We ran PBE on VRuSi (space group P-62m) and found that its density of states at the Fermi level is 0.982 states/eV per atom, its spin polarization P close to the Fermi level is 11.40 % and its maximum local spin moment is 0.703 μB.

We ran PW91 on Co3Mn3AsP2 (space group P-62m, #189) (+6.75% shear strain between [1-100] and [11-20]) and found that its density of states at the Fermi level is 0.508 states/eV per atom, its spin polarization P close to the Fermi level is -30.90 % and its maximum local spin moment is 2.903 μB.

When VWS2Te2 (space group P3m1, #156) is calculated with PBE+D3(BJ), the density of states at the Fermi level is 0.290 states/eV per atom, the spin polarization P close to the Fermi level is -52.09 % and the maximum local spin moment is 0.582 μB.

We ran PBE on GdB5C (space group P4mm, #99) and found that its density of states at the Fermi level is 0.346 states/eV per atom, its spin polarization P close to the Fermi level is -46.06 % and its maximum local spin moment is 6.534 μB.

We ran PBE on In2PN (space group R3m, #160) and found that its density of states at the Fermi level is 0.141 states/eV per atom.

We ran WC on NbZrN2 (space group I41/amd, #141) (+3% biaxial strain in the (001) plane) and found that its density of states at the Fermi level is 0.459 states/eV per atom.

We ran r2SCAN on Ag5As (space group R32, #155) (+1.6% biaxial strain in the (0001) plane) and found that its density of states at the Fermi level is 0.171 states/eV per atom.

We ran PBE on TiN (at 6 GPa) and found that its density of states at the Fermi level is 0.419 states/eV per atom and its average electron speed at the Fermi level is 7.171 10⁵ m/s.

We ran PBE on Bi2O5 (space group Cmmm, #65) and found that its density of states at the Fermi level is 0.395 states/eV per atom.

When Co4Mn4CN (space group P4/mmm, #123) is calculated with BLYP, the density of states at the Fermi level is 0.959 states/eV per atom, the spin polarization P close to the Fermi level is -45.44 % and the maximum local spin moment is 2.219 μB.

When NiS (space group Fm-3m) (+1% biaxial strain in the (001) plane) is calculated with r2SCAN, the density of states at the Fermi level is 0.634 states/eV per atom, the average electron speed at the Fermi level is 7.056 10⁵ m/s, the energy difference ΔE with respect to the unstrained lattice is 2.264 meV/atom and the ⟨σ_∥⟩ (tension positive) is 3.002 GPa.

In experiments on CoSi2 (Fm-3m), the Young's modulus is 160 GPa. When CoSi2 (space group I4/mmm, #139) is calculated with PBE, the density of states at the Fermi level is 0.293 states/eV per atom, the average electron speed at the Fermi level is 6.796 10⁵ m/s, the modulus of rigidity (Hill average) is 74.11 GPa, the E_VRH is 194.3 GPa, the energy difference ΔE with respect to the fluorite structure is 359.0 meV/atom and the VRH Poisson's ratio is 0.311.

When Co3Ti3Ge2Si (space group P-62m, #189) is calculated with PBEsol, the density of states at the Fermi level is 0.924 states/eV per atom, the spin polarization P close to the Fermi level is -3.72 % and the maximum local spin moment is 0.090 μB.

We ran r2SCAN on WMoC2 (space group P3m1, #156) and found that its density of states at the Fermi level is 0.278 states/eV per atom and its average electron speed at the Fermi level is 3.317 10⁵ m/s.

Measurements on Pd (Fm-3m) find a shear modulus of 44 GPa (fcc), a Young's modulus of 112 GPa (in tension), a C11 of 224.5 GPa (single crystal) and a C12 of 176 GPa (cubic, single crystal, 298 K, adiabatic). We ran optB86b-vdW on Pd and found that its density of states at the Fermi level is 2.503 states/eV per atom, its average electron speed at the Fermi level is 2.569 10⁵ m/s, its modulus of rigidity (Hill average) is 46.59 GPa, its E_VRH is 129.2 GPa, its C11 is 223.8 GPa and its C12 is 172.2 GPa.

We ran LAK on WTaCN (space group Cm, #8) and found that its density of states at the Fermi level is 0.070 states/eV per atom.

We ran PBEsol on ScBSb2 (space group P3m1) and found that its density of states at the Fermi level is 0.847 states/eV per atom and its average electron speed at the Fermi level is 2.355 10⁵ m/s.

We ran optB88-vdW on MoTiSe4 (space group P-6m2, #187) (at 6 GPa) and found that its density of states at the Fermi level is 0.284 states/eV per atom.

When ScGe2InTe5 (space group P3m1, #156) is calculated with optB86b-vdW, the density of states at the Fermi level is 0.146 states/eV per atom.

We ran rev-vdW-DF2 on Pb2Si2Ge3C (space group Fmm2, #42) and found that its density of states at the Fermi level is 0.347 states/eV per atom.

When FeHfSe (space group F-43m, #216) (+1.2% uniaxial strain along [111]) is calculated with PBEsol, the density of states at the Fermi level is 0.101 states/eV per atom, the energy difference ΔE with respect to the unstrained lattice is 1.184 meV/atom and the uniaxial stress (+ tensile, − compressive) is 2.059 GPa.

When WZrC2 (space group P4/mmm, #123) (on the lattice of ZrTaC2) is calculated with r2SCAN, the density of states at the Fermi level is 0.367 states/eV per atom, the average electron speed at the Fermi level is 7.384 10⁵ m/s, the modulus of rigidity (Hill average) is 178.7 GPa, the E_VRH is 433.5 GPa, the C11 is 473.6 GPa and the C12 is 179.1 GPa.

Experiment gives CdTe (F-43m) a shear modulus of 14.2 GPa. Experiment gives CdTe (zincblende, F-43m) a Young's modulus of 37 GPa. When rock-salt CdTe (space group Fm-3m, #225) is calculated with PBEsol, the density of states at the Fermi level is 0.518 states/eV per atom, the average electron speed at the Fermi level is 5.229 10⁵ m/s, the modulus of rigidity (Hill average) is 21.26 GPa, the E_VRH is 56.69 GPa, the C11 is 101.4 GPa and the C12 is 34.26 GPa.

We ran AM05 on Cd4Sc (space group I4/m, #87) (-3% uniaxial strain along [001]) and found that its density of states at the Fermi level is 0.574 states/eV per atom.

When AuCdP3 (space group C2/m, #12) is calculated with WC, the density of states at the Fermi level is 0.212 states/eV per atom.

When InH3 (space group P-3m1, #164) (at 12 GPa) is calculated with PBEsol, the density of states at the Fermi level is 0.161 states/eV per atom and the average electron speed at the Fermi level is 7.763 10⁵ m/s.

We ran PBE on SnFe4Ti2C (space group P4/mmm, #123) (-1.2% biaxial strain in the (100) plane) and found that its density of states at the Fermi level is 0.142 states/eV per atom.

When PdCoSi2 (space group P21, #4) is calculated with optB86b-vdW, the density of states at the Fermi level is 0.440 states/eV per atom.

When VTaO4 (space group Cmmm, #65) is calculated with r2SCAN, the density of states at the Fermi level is 0.326 states/eV per atom, the spin polarization P close to the Fermi level is 100 % and the maximum local spin moment is 1.832 μB.

As measured, Ni3Fe (Pm-3m) has an ordered moment of 3 μB (for Fe, ordered alloy, approximate value, neutron scattering). We ran r2SCAN+rVV10 on L12 Ni3Fe (space group Pm-3m, #221) and found that its density of states at the Fermi level is 0.648 states/eV per atom, its average electron speed at the Fermi level is 3.662 10⁵ m/s, its spin polarization P close to the Fermi level is -60.78 % and its maximum local spin moment is 3.159 μB.

When NiFe3O (space group Pm-3m, #221) (on the lattice of Fe3NiN) is calculated with r2SCAN, the density of states at the Fermi level is 0.748 states/eV per atom, the spin polarization P close to the Fermi level is -84.44 % and the maximum local spin moment is 2.543 μB.

We ran PBEsol on SiTi (space group Fm-3m, #225) (-1.5% biaxial strain in the (001) plane, other dimensions held) and found that its density of states at the Fermi level is 0.280 states/eV per atom, its average electron speed at the Fermi level is 3.213 10⁵ m/s and its ⟨σ_∥⟩ (tension positive) is -5.168 GPa.